DFT results

* CH<sub>3</sub>C(C)CHC(CH<sub>2</sub>)CH<sub>3</sub>* on Ru(0001): rev-vdW-DF2 shortest bond from adsorbate C to surface Ru 1.99 Å, shortest bond from adsorbate H to surface Ru 1.96 Å, longest C-C bond length within the adsorbate 1.52 Å, C-H bond length within the adsorbate 1.16 Å